formula & space group & case & method & remark & result \\
\hline
TiTa2Nb2N5 & C2/m & (100) surface, 13.9 Å film & GGA-PBE & doubtful: it includes the strain energy of another functional's geometry & surface energy γ 1.74 J/m² \\
monoclinic Ba4Cd3O4Se4Zn & Pm, no. 6 & - & r2SCAN meta-GGA & doubtful: the cell and its end members may not have kept one structure & mixing enthalpy with respect to Pm BaZnOSe and Pm BaCdOSe 6.676 meV/atom \\
trigonal GaN6Sc2Y3 & P3m1, no. 156 & neutral V_Y defect (site 3 of 3), supercell of 36 atoms & GGA-PBEsol & doubtful: the moment doesn't fit the electron count, so bands are partly filled on this k-mesh & total spin moment per cell 1.742 Bohr magnetons; largest single-site spin moment (m_max) 0.233 Bohr magnetons \\
trigonal C2Na2Pd(11-20) surface & P-3m1, no. 164 & 4.5 Å thick film & r2SCAN meta-GGA & - & E_vac − E_CBM 1.75 eV \\